Formula, Case, Method, Remark, Distance from the attacked Si to the leaving N [Å], Distance from the attacked Si to the molecule's F [Å], Distance from the molecule's F to the transferred H [Å], Distance from the leaving N to the transferred H [Å]
amorphous SiOCN containing 11 atomic percent hydrogen (modeled as Si40O40N18C10H14), "reaction Si-N + HF → Si-F + H-N of one molecule with one Si-N bond, at one 1.72 Å bond picked as typical, with the attacked Si bonded to 2 O and 2 N, and the leaving N to 3 Si at angles of 122° and 127° to the bond, with the molecule beside it, before it reacts", r2SCAN+rVV10, the glass is a bond-switching model, 1.73, 2.98, 0.95, 3.56